CH3CH2CH2CH3 adsorbed on Ru(10-15)
functional: rev-vdW-DF2
remark: this method missed its lab check on binding energies
G_ads (harmonic), 10 Pa, 200 °C: 0.36 eV
G_ads (harmonic), 10 Pa, 300 °C: 0.60 eV
G_ads (harmonic), 10 Pa, 400 °C: 0.83 eV

AlCp adsorbed on Al/Ir-terminated IrAl(110)
functional: rev-vdW-DF2
remark: this method missed its lab check on binding energies
G_ads (harmonic), 10 Pa, 200 °C: -2.08 eV
G_ads (harmonic), 10 Pa, 300 °C: -1.84 eV
G_ads (harmonic), 10 Pa, 400 °C: -1.59 eV

MoO2Cl2 adspecies on the Si termination of tetragonal MoSi2(112)
functional: RPBE//rev-vdW-DF2
remark: the same calculation in rev-vdW-DF2 missed its lab check on binding energies; some starts fell apart, so it may be short-lived
G_ads (harmonic), 10 Pa, 200 °C: 0.03 eV
G_ads (harmonic), 10 Pa, 300 °C: 0.32 eV
G_ads (harmonic), 10 Pa, 400 °C: 0.60 eV

CH3CHCH2 adsorbate on PtSi(011) with Si termination, indexed with axes b < a < c
functional: rev-vdW-DF2
remark: this method missed its lab check on binding energies
G_ads (harmonic), 10 Pa, 200 °C: -0.36 eV
G_ads (harmonic), 10 Pa, 300 °C: -0.08 eV
G_ads (harmonic), 10 Pa, 400 °C: 0.19 eV

Ni(EtCp)2 adsorbed on Ni(111)
functional: optB88-vdW//rev-vdW-DF2
remark: the same calculation in rev-vdW-DF2 missed its lab check on binding energies
G_ads (harmonic), 10 Pa, 200 °C: -0.55 eV
G_ads (harmonic), 10 Pa, 300 °C: -0.24 eV
G_ads (harmonic), 10 Pa, 400 °C: 0.06 eV

N2H4* on the N-terminated ε-TaN(10-11) surface
functional: r²SCAN+rVV10//rev-vdW-DF2
remark: the same calculation in rev-vdW-DF2 missed its lab check on binding energies
G_ads (harmonic), 10 Pa, 200 °C: -0.90 eV
G_ads (harmonic), 10 Pa, 300 °C: -0.64 eV
G_ads (harmonic), 10 Pa, 400 °C: -0.38 eV

SiH3OH adspecies on the Si termination of tetragonal WSi2(112)
functional: optB88-vdW//rev-vdW-DF2
remark: the same calculation in rev-vdW-DF2 missed its lab check on binding energies
G_ads (harmonic), 10 Pa, 200 °C: 0.61 eV
G_ads (harmonic), 10 Pa, 300 °C: 0.85 eV
G_ads (harmonic), 10 Pa, 400 °C: 1.09 eV

HCHO/Pt(111) adsorption system
functional: rev-vdW-DF2
remark: this method missed its lab check on binding energies
G_ads (harmonic), 10 Pa, 200 °C: 0.61 eV
G_ads (harmonic), 10 Pa, 300 °C: 0.87 eV
G_ads (harmonic), 10 Pa, 400 °C: 1.13 eV